DFT results

- an intermediate of the gas-phase oxidative addition Mo(CH2CHCH2)Cp(CO) + Si2H6 → Mo(CH2CHCH2)(SiH3)2Cp(CO), singlet, with both the old and the new bonds: ωB97X-D3(BJ) entropy minus the summed entropies of the isolated reactants, all at 1 bar and 298 K -198.2 J/(mol K), carbon–silicon interatomic distance (shorter additional reactant–reactant bond) 2.53 Å, Mayer bond order of the shorter additional C-Si bond between the two reactants 0.17, length of the longer additional bond between the reactants (C-Si) 2.66 Å, C–Si Mayer bond order (longer extra bond linking the reactants) 0.13, total Hirshfeld charge of the reactant 1 fragment 0.28 e
- the reactant complex of the gas-phase protolysis Rh(cod)Cp + HCOOH → Rh(HCOO)(cod) + CpH, singlet; cod: 1,5-cyclooctadiene: ωB97X-D3(BJ) entropy minus the summed entropies of the isolated reactants, all at 1 bar and 298 K -164.5 J/(mol K), total Hirshfeld charge of the reactant 1 fragment 0.04 e
- reactant complex of the gas-phase reaction Al(CH3CH(CH3)O)(CH3)2 + Si(OH)2(OSiH3)2 → Al(OSi(OH)(OSiH3)2)(CH3CH(CH3)O)(CH3) + CH4, singlet; second reactant: a molecular model of a geminal silanol; surface modeled: silica: ωB97X-D3(BJ) entropy minus the summed entropies of the isolated reactants, all at 1 bar and 298 K -228.3 J/(mol K), total Hirshfeld charge of the reactant 1 fragment -0.15 e
- intermediate formed when ScBr3 undergoes gas-phase ligand exchange with BH3 to yield ScHBr2 and BH2Br, spin multiplicity 1, containing both the breaking and the forming bonds: ωB97X-D3(BJ) entropy minus the summed entropies of the isolated reactants, all at 1 bar and 298 K -143.3 J/(mol K), length of the additional Sc-B bond between the two reactants 2.36 Å, MBO of the extra Sc–B bond between the two reactants 0.35, length of the additional Sc-H bond between the two reactants 2.14 Å, MBO of the extra Sc–H bond between the two reactants 0.20, total Hirshfeld charge of the reactant 1 fragment 0.13 e
- pre-reaction complex in the gas-phase reaction of MoCl5 with cyclo[NHSiH2NHSiH2] to give Mo(NHSiH2NHSiH2Cl)Cl4, doublet; second reactant: a molecular model of a silazane ring of two Si; surface modeled: silicon nitride: ωB97X-D3(BJ) (remark: a structure keeps a stray imaginary mode) entropy minus the summed entropies of the isolated reactants, all at 1 bar and 298 K -183.7 J/(mol K)
- gas-phase complex formed between TiF4 and HN(CH3)2 before protolysis releases HF and leaves Ti(N(CH3)2)F3, singlet spin state: ωB97X-D3(BJ) entropy minus the summed entropies of the isolated reactants, all at 1 bar and 298 K -157.3 J/(mol K), total Hirshfeld charge of the reactant 1 fragment -0.27 e
- intermediate formed when GaF3 undergoes gas-phase ligand exchange with BH3 to yield GaHF2 and BH2F, spin multiplicity 1, containing both the breaking and the forming bonds: ωB97X-D3(BJ) entropy minus the summed entropies of the isolated reactants, all at 1 bar and 298 K -134.6 J/(mol K), length of the additional Ga-B bond between the two reactants 2.33 Å, MBO of the extra Ga–B bond between the two reactants 0.22, total Hirshfeld charge of the reactant 1 fragment 0.05 e
- product-side complex on the gas-phase silylation pathway from InF3 + Si2H6 to In(SiH3)F2 + SiH3F, singlet spin state: ωB97X-D3(BJ) entropy minus the summed entropies of the isolated reactants, all at 1 bar and 298 K -127.4 J/(mol K), total Hirshfeld charge of the reactant 1 fragment -0.27 e
- intermediate formed when Al(CH3)2Cl undergoes gas-phase ligand exchange with Al(C2H5)3 to yield Al(C2H5)(CH3)Cl and Al(C2H5)2(CH3), spin multiplicity 1, containing both the breaking and the forming bonds: ωB97X-D3(BJ) entropy minus the summed entropies of the isolated reactants, all at 1 bar and 298 K -212.7 J/(mol K), d(Al–Al) of the additional bond between the reactants 2.53 Å, Mayer BO of the additional intermolecular Al-Al bond between the reactants 0.23, total Hirshfeld charge of the reactant 1 fragment -0.04 e
- entrance-channel complex of the gas-phase MoCl5 + Si(OCH3)(OSiH3)3 → Mo(CH3O)Cl4 + SiCl(OSiH3)3 reaction, doublet; second reactant: a molecular model of a methoxy group; surface modeled: silica: ωB97X-D3(BJ) entropy minus the summed entropies of the isolated reactants, all at 1 bar and 298 K -221.7 J/(mol K), total Hirshfeld charge of the reactant 1 fragment -0.01 e, total spin population on the atoms of the first reactant 0.98
- reactant complex of the gas-phase protolysis Ir(MeCp)(cod) + HI → Ir(cod)I + MeCpH, singlet; MeCpH: 1-methylcyclopentadiene, cod: 1,5-cyclooctadiene: ωB97X-D3(BJ) entropy minus the summed entropies of the isolated reactants, all at 1 bar and 298 K -146.2 J/(mol K), total Hirshfeld charge of the reactant 1 fragment 0.05 e
- RuOF4···CH3OH reactant complex on the gas-phase addition pathway to Ru(CH3O)(OH)F4, singlet spin state: ωB97X-D3(BJ) entropy minus the summed entropies of the isolated reactants, all at 1 bar and 298 K -153.8 J/(mol K), total Hirshfeld charge of the reactant 1 fragment -0.24 e
- intermediate formed when TiBr4 undergoes gas-phase ligand exchange with Al(C2H5)3 to yield Ti(C2H5)Br3 and Al(C2H5)2Br, spin multiplicity 1, containing both the breaking and the forming bonds: ωB97X-D3(BJ) entropy minus the summed entropies of the isolated reactants, all at 1 bar and 298 K -197.9 J/(mol K), length of the additional Ti-Al bond between the two reactants 2.63 Å, MBO of the extra Ti–Al bond between the two reactants 0.23, length of the additional Ti-C bond between the two reactants 2.47 Å, MBO of the extra Ti–C bond between the two reactants 0.46, total Hirshfeld charge of the reactant 1 fragment -0.14 e
- the reactant complex of the gas-phase ligand exchange Al(CH3CH(CH3)O)(CH3)2 + AlCl3 → Al(CH3CH(CH3)O)(CH3)Cl + Al(CH3)Cl2, singlet: ωB97X-D3(BJ) entropy minus the summed entropies of the isolated reactants, all at 1 bar and 298 K -200.4 J/(mol K), length of the additional O-Al bond between the two reactants 1.80 Å, MBO of the extra O–Al bond between the two reactants 0.76, total Hirshfeld charge of the reactant 1 fragment 0.10 e
- the product complex of the gas-phase ligand exchange IrCl3 + Al(CH3)3 → Ir(CH3)Cl2 + Al(CH3)2Cl, triplet: ωB97X-D3(BJ) entropy minus the summed entropies of the isolated reactants, all at 1 bar and 298 K -188.9 J/(mol K), length of the additional Ir-Al bond between the two reactants 2.52 Å, MBO of the extra Ir–Al bond between the two reactants 0.29, length of the additional Ir-C bond between the two reactants 2.15 Å, MBO of the extra Ir–C bond between the two reactants 0.61, length of the additional Cl-Al bond between the two reactants 2.19 Å
- reactant adduct in the vapor-phase protolysis step NbF5 + HCOOH → Nb(HCOO)F4 + HF, singlet spin state: ωB97X-D3(BJ) entropy minus the summed entropies of the isolated reactants, all at 1 bar and 298 K -160.7 J/(mol K), total Hirshfeld charge of the reactant 1 fragment -0.18 e
- pre-reactive complex for gas-phase ligand exchange between Ta(CH3)3Cl2 and Si2H6 to form TaH(CH3)2Cl2 and CH3SiH2SiH3, singlet spin state: ωB97X-D3(BJ) entropy minus the summed entropies of the isolated reactants, all at 1 bar and 298 K -132.5 J/(mol K), total Hirshfeld charge of the reactant 1 fragment 0.03 e
- product complex of the gas-phase reaction Ru(dmpd)2 + Si(NH2)4 → Ru(NHSi(NH2)3)(dmpd) + Hdmpd, singlet; second reactant: a molecular model of an amino group; surface modeled: silicon nitride; Hdmpd: 2,4-dimethyl-1,3-pentadiene, dmpd: 2,4-dimethylpentadienyl: ωB97X-D3(BJ) entropy minus the summed entropies of the isolated reactants, all at 1 bar and 298 K -171.8 J/(mol K), total Hirshfeld charge of the reactant 1 fragment 0.29 e
- product complex for the gas-phase ligand-exchange reaction WO2Cl2 + AlH3 → WH(O)2Cl + AlH2Cl, singlet spin state: ωB97X-D3(BJ) entropy minus the summed entropies of the isolated reactants, all at 1 bar and 298 K -147.9 J/(mol K), length of the additional O-Al bond between the two reactants 1.87 Å, MBO of the extra O–Al bond between the two reactants 0.65, total Hirshfeld charge of the reactant 1 fragment -0.02 e
- an intermediate of the gas-phase ligand exchange Ta(CH3O)5 + AlH3 → TaH(CH3O)4 + AlH2(CH3O), singlet, with both the old and the new bonds: ωB97X-D3(BJ) entropy minus the summed entropies of the isolated reactants, all at 1 bar and 298 K -166.7 J/(mol K), length of the additional Ta-Al bond between the two reactants 2.95 Å, MBO of the extra Ta–Al bond between the two reactants 0.22, total Hirshfeld charge of the reactant 1 fragment 0.12 e
- product-side complex on the gas-phase silylation pathway from ZrCl4 + SiHCl3 to Zr(SiCl3)Cl3 + HCl, singlet spin state: ωB97X-D3(BJ) entropy minus the summed entropies of the isolated reactants, all at 1 bar and 298 K -140.0 J/(mol K), length of the additional Zr-Cl bond between the two reactants 2.74 Å, MBO of the extra Zr–Cl bond between the two reactants 0.39, total Hirshfeld charge of the reactant 1 fragment -0.06 e
- intermediate of the gas-phase ligand exchange Ir(EtCp)(chd) + AlH3 → IrH(chd) + AlH2(EtCp), singlet, with both the old and the new bonds; chd: 1,3-cyclohexadiene: ωB97X-D3(BJ) entropy minus the summed entropies of the isolated reactants, all at 1 bar and 298 K -164.6 J/(mol K), length of the additional Ir-Al bond between the two reactants 2.40 Å, MBO of the extra Ir–Al bond between the two reactants 0.62, length of the additional Ir-H bond between the two reactants 1.73 Å, MBO of the extra Ir–H bond between the two reactants 0.50, total Hirshfeld charge of the reactant 1 fragment -0.11 e
- product complex for the gas-phase ligand-exchange reaction AlCl3 + AlH(CH3)2 → AlHCl2 + Al(CH3)2Cl, singlet spin state: ωB97X-D3(BJ) entropy minus the summed entropies of the isolated reactants, all at 1 bar and 298 K -172.7 J/(mol K), length of the additional Cl-Al bond between the two reactants 2.32 Å, MBO of the extra Cl–Al bond between the two reactants 0.57, total Hirshfeld charge of the reactant 1 fragment 0.04 e
- reactant complex of the gas-phase silylation Cu(Me-amd) + SiH4 → Cu(SiH3) + HMe-amd, singlet; HMe-amd: N,N'-dimethylacetamidine, Me-amd: N,N'-dimethylacetamidinate: ωB97X-D3(BJ) entropy minus the summed entropies of the isolated reactants, all at 1 bar and 298 K -134.6 J/(mol K), length of the additional Cu-H bond between the two reactants 1.55 Å, MBO of the extra Cu–H bond between the two reactants 0.43, total Hirshfeld charge of the reactant 1 fragment 0.04 e